Calculated properties

SbTaO4 in Cmc2_1 was studied in mBJ (remark: doubtful), where its hole effective mass (harmonic mean over directions) equals 2.474 m_e.